r²SCAN + T-matrix and Boltzmann transport gives Ga on Al's site in α-Al2O3 (space group R-3c) (neutral, 1e20 defects/cm³) (remark: this method missed its lab check) an average inverse relaxation time for phonon-defect scattering at 2 THz (force-constant change ΔK only) of 0.012 ns⁻¹, an average inverse relaxation time for phonon-defect scattering at 3 THz (force-constant change ΔK only) of 0.071 ns⁻¹, an average inverse relaxation time for phonon-defect scattering at 4 THz (force-constant change ΔK only) of 0.26 ns⁻¹, an average inverse relaxation time for phonon-defect scattering at 6 THz (force-constant change ΔK only) of 2.1 ns⁻¹, an average inverse relaxation time for phonon-defect scattering at 8 THz (force-constant change ΔK only) of 9.6 ns⁻¹ and an average inverse relaxation time for phonon-defect scattering at 12 THz (force-constant change ΔK only) of 18 ns⁻¹.

r²SCAN + T-matrix and Boltzmann transport predicts that Co_C in beta-SiC (charge state +1, off-site Co (interstitial–vacancy-like), free-carrier scattering neglected, defect concentration 1×10²⁰ cm⁻³) (remark: this method missed its lab check on dopants that give free carriers; the defect's scattering is probably a little low) has an average inverse relaxation time for phonon-defect scattering at 2 THz (force-constant change ΔK only) of 1.1 ns⁻¹, an average inverse relaxation time for phonon-defect scattering at 3 THz (force-constant change ΔK only) of 14 ns⁻¹, an average inverse relaxation time for phonon-defect scattering at 4 THz (force-constant change ΔK only) of 260 ns⁻¹, an average inverse relaxation time for phonon-defect scattering at 6 THz (force-constant change ΔK only) of 42 ns⁻¹, an average inverse relaxation time for phonon-defect scattering at 8 THz (force-constant change ΔK only) of 140 ns⁻¹ and an average inverse relaxation time for phonon-defect scattering at 12 THz (force-constant change ΔK only) of 130 ns⁻¹.

r²SCAN + T-matrix and Boltzmann transport predicts that Al_i in diamond (C) (defect charge -1, concentration 1e20 cm⁻³, carrier-phonon scattering not included) (remark: this method missed its lab check on dopants that give free carriers) has an average inverse relaxation time for phonon-defect scattering at 4 THz (force-constant change ΔK only) of 0.78 ns⁻¹, an average inverse relaxation time for phonon-defect scattering at 6 THz (force-constant change ΔK only) of 4.6 ns⁻¹, an average inverse relaxation time for phonon-defect scattering at 8 THz (force-constant change ΔK only) of 18 ns⁻¹, an average inverse relaxation time for phonon-defect scattering at 12 THz (force-constant change ΔK only) of 130 ns⁻¹, an average inverse relaxation time for phonon-defect scattering at 16 THz (force-constant change ΔK only) of 220 ns⁻¹ and an average inverse relaxation time for phonon-defect scattering at 24 THz (force-constant change ΔK only) of 230 ns⁻¹.